{"compound": "MoSSe monolayer (Se side down) contacted by Sc(101̄0)", "method": "r2SCAN+rVV10 with HSE06 band edges", "remark": "the sheet didn't stay whole; this method failed a lab check: a barrier's change between two contacts, against spectra", "electron barrier height [eV]": 1.123, "hole barrier height [eV]": 0.824}
{"compound": "Ge(001)/TaSn₂ interface", "method": "r2SCAN with HSE06 band edges", "remark": "this method failed its lab check", "electron barrier height [eV]": 0.70, "hole barrier height [eV]": -0.05}
{"compound": "film of cubic PaN(110) on orthorhombic SrH₂(011)", "method": "r2SCAN+rVV10 with HSE06 band edges", "remark": "this method failed a lab check: a barrier's change between two metals on one substrate", "electron barrier height [eV]": 0.84, "hole barrier height [eV]": 3.37}
{"compound": "Ga₂AsSb(110)/Tl interface", "method": "r2SCAN with HSE06 band edges", "remark": "this method failed a lab check: a barrier's change between two contacts on one III–V crystal; this method failed a lab check: a barrier's change between two nitrides or other such compounds on Si or Ge", "electron barrier height [eV]": 0.19, "hole barrier height [eV]": 0.22}
{"compound": "film of cubic ScAl₃(100) on tetragonal KN₃(112)", "method": "r2SCAN+rVV10 with HSE06 band edges", "remark": "this method failed a lab check: a barrier's change between two metals on one substrate", "electron barrier height [eV]": 1.51, "hole barrier height [eV]": 4.01}
{"compound": "film of hexagonal AuSn(101̄1) on cubic ZnAl₂S₄(110)", "method": "r2SCAN+rVV10 with HSE06 band edges", "remark": "this method failed a lab check: a barrier's change between two metals on one substrate", "electron barrier height [eV]": 0.95, "hole barrier height [eV]": 2.47}
{"compound": "film of hexagonal Dy(101̄0) on tetragonal Ba₂OTe(001)", "method": "r2SCAN+rVV10 with HSE06 band edges", "remark": "this method failed a lab check: a barrier's change between two metals on one substrate; 4f levels left out", "electron barrier height [eV]": -0.17, "hole barrier height [eV]": 2.58}
{"compound": "film of rhombohedral Y₂C(0001) on orthorhombic GeSe(100)", "method": "r2SCAN+rVV10 with HSE06 band edges", "remark": "this method failed a lab check: a barrier's change between two metals on one substrate", "electron barrier height [eV]": 0.23, "hole barrier height [eV]": 1.10}
{"compound": "As_(Ge,Si) at the Ti₅Si₃(0001)/Si₀.₅Ge₀.₅(111) interface", "system": "1.88×10¹⁴ atoms/cm²", "method": "r2SCAN", "remark": "another sort of site lies lower; an idealized interface; this method failed its lab check", "barrier height for electrons (ΦB,n) [eV]": 0.46, "φB,p [eV]": 0.14}
{"compound": "Ni(001) bonded to lithium niobate-structured LiTaO₃(101̄0)", "method": "r2SCAN+rVV10 with HSE06 band edges", "electron barrier height [eV]": 1.61}
{"compound": "RhGa on AlN(000-1)", "method": "r2SCAN with HSE06 band edges", "remark": "this method failed its lab check", "electron barrier height [eV]": 2.77, "hole barrier height [eV]": 2.84}
{"compound": "GaAs(001)/La₃Sn₇ interface", "method": "r2SCAN with HSE06 band edges", "remark": "this method failed its lab check", "electron barrier height [eV]": 0.27, "hole barrier height [eV]": 0.96}